Calculations on Mg3Pt3Ge (magnesium platinum germanide) (R-3m) (keeping the Mg3Rh3Ge lattice) with r2SCAN meta-GGA yield a N(E) within ~0.2 eV of EF of 0.363 states/eV per atom.